DFT results

bare Si(100)-p(2×2) surface with asymmetric dimers, recoil ejection of Si from the surface, kick along the outward normal to the Si atom, which has 3 Si-Si bonds to the surface and is outermost, 1.18 nm² cell at 0 K / r2SCAN+rVV10 on r2SCAN geometries (remark: the same calculation in r2SCAN missed its lab check on differences between elements' cohesive energies) / frozen-atom removal energy (to take neutral Si far away with every atom frozen): 6.47 eV